Computed values

| Compound | Symmetry | System | Method | Result |
|---|---|---|---|---|
| Ca$_6$FeCrN$_6$ | R3, No. 146 | - | r²SCAN | shear modulus G 56 GPa; Young's modulus 137 GPa |
| KV$_2$Mo$_2$O$_8$(AsO$_4$) | P$\bar{1}$, No. 2 | - | HSE06 | calculated E$_g$^dir 2.79 eV; calculated band gap with SOC 2.79 eV |
| Ir$_2$Ga$_2$Sn | P$\bar{4}$c2, No. 116 | - | r²SCAN | mass per unit volume 12.45 g cm⁻³; cohesive energy 4.99 eV per atom; density of states at the Fermi level 0.10 per eV per atom |
| Y$_2$MgO$_2$Se$_2$ | R$\bar{3}$m, No. 166 | - | r2SCAN+rVV10 | K$_0$ 101 GPa |
| TaNb2AuC2S | R3m | - | r²SCAN | shear modulus G 79 GPa; Young's modulus 208 GPa |
| IrPd$_{12}$Pt$_{12}$Cu$_7$ | Pm$\bar{3}$m, No. 221 | - | r²SCAN | K$_0$ 214 GPa |
| Re$_6$GaAs$_{13}$ | R3m, No. 160 | interstitial hydrogen (H$_\text{i}$) | the study of a defect (r2SCAN, against HSE06's band edges) | defect formation energy E$_f$ (E$_F$ at midgap, most favorable chemical potentials) 1.47 eV |
| HfTa$_2$C$_2$ | R$\bar{3}$m, No. 166 | - | r²SCAN | heat of formation -0.86 eV per atom |